Simulation summary

TmDy₂CeN₄ in P2/m, no. 10
functional: r²SCAN
μ_Ce (4f moments of Dy and Tm not included): 0.42 Bohr magnetons